Computed values

formula	space group	method	energy of mixing from WSe3 and MoSe3 in the Im-3 structure [meV/atom]
ordered Mo₀.₇₅W₀.₂₅Se₃	R-3	DFT-HSE06	1.142